Simulation summary

According to transition-state theory on RPBE//r2SCAN+rVV10, the etch step H2O2(g) → H2O (near the surface, with no covalent bond to it) + O (on the site's neighbour Si and the site's own Si), with the surface's Si-Si (the named bond) parted (the first reaction of H2O2 near the Si-Si back bond of (*Si)2(*SiH)Si(OH)) on Si(100)-(2×1), with one H on each dimer atom (1.18 nm² cell) (remark: r2SCAN+rVV10 missed its lab check on barriers; a lower path may exist; another bond may react more easily) has a log10 of the rate of crossing the barrier in s⁻¹ (from the gas at 1 Torr, per free site, 25 °C) of -14.0, a log10 of the rate of crossing the barrier in s⁻¹ (from the gas at 1 Torr, per free site, 250 °C) of -7.3 and a log10 of the rate of crossing the barrier in s⁻¹ (from the gas at 1 Torr, per free site, 600 °C) of -3.6.

According to transition-state theory on HSE06-D3(BJ)//r2SCAN+rVV10 with a ωB97M-V cluster correction, the reaction O-H* + GeH4 → O-GeH3* + H2 (first ligand exchange) on OH-terminated α-cristobalite SiO2(101) with 4.9 OH nm⁻² as single silanols (periodic cell with a 1.63 nm² cross section) (remark: r2SCAN+rVV10 missed its lab check on barriers) has a log10 of the rate of crossing the barrier in s⁻¹ (from the gas at 1 Torr, per free site, 100 °C) of -21.9, a log10 of the rate of crossing the barrier in s⁻¹ (from the gas at 1 Torr, per free site, 200 °C) of -16.7, a log10 of the rate of crossing the barrier in s⁻¹ (from the gas at 1 Torr, per free site, 300 °C) of -13.3, a log10 of the rate of crossing the barrier in s⁻¹ (from the gas at 1 Torr, per free site, 400 °C) of -10.8, a log10 of the rate constant of crossing the barrier in s⁻¹ (from the adsorbed state, 100 °C) of -15.6 and a log10 of the rate constant of crossing the barrier in s⁻¹ (from the adsorbed state, 200 °C) of -9.8.

According to transition-state theory on ωB97M-V//r2SCAN+rVV10 with a CCSD(T) cluster correction, the reaction P(SiH3)3(g) + Cl* → P(SiH3)2* + SiH3Cl(g) (exchange with a surface group; the two bonds swap partners) at a surface Ge atom on chlorine-terminated Ge(001)-2×1 surface (2.56 nm² slab cell) (remark: not checked against measurements) has a log10 of the rate of crossing the barrier in s⁻¹ (from the gas at 1 Torr, per free site, 300 °C) of -3.0, a log10 of the rate of crossing the barrier in s⁻¹ (from the gas at 1 Torr, per free site, 400 °C) of -2.8, a log10 of the rate of crossing the barrier in s⁻¹ (from the gas at 1 Torr, per free site, 500 °C) of -2.6, a log10 of the rate constant of crossing the barrier in s⁻¹ (from the adsorbed state, 300 °C) of 5.8, a log10 of the rate constant of crossing the barrier in s⁻¹ (from the adsorbed state, 400 °C) of 6.6 and a log10 of the rate constant of crossing the barrier in s⁻¹ (from the adsorbed state, 500 °C) of 7.1.

According to transition-state theory on HSE06-D3(BJ)//r2SCAN+rVV10, the etch step (*Ge)(*Si)(*SiH)GeH + H2O(g) → (*Si)(*SiH)GeH(OH) + *GeH (H2O breaking the Ge-Ge back bond) on H-covered Si0.5Ge0.5(100) surface (2×1, 1 H on each dimer atom) (initial Ge coordination: H 1.54, Si 2.40, Si 2.46, Ge 2.44 Å, 2.44 Å bond broken, cell area 1.22 nm²) (remark: r2SCAN+rVV10 missed its lab check on barriers; one random arrangement of the alloy) has a log10 of the rate of crossing the barrier in s⁻¹ (from the gas at 1 Torr, per free site, 25 °C) of -24.7, a log10 of the rate of crossing the barrier in s⁻¹ (from the gas at 1 Torr, per free site, 250 °C) of -13.1, a log10 of the rate of crossing the barrier in s⁻¹ (from the gas at 1 Torr, per free site, 600 °C) of -6.8, a log10 of the rate constant of crossing the barrier in s⁻¹ (from the adsorbed state, 25 °C) of -18.7 and a log10 of the rate constant of crossing the barrier in s⁻¹ (from the adsorbed state, 250 °C) of -5.9.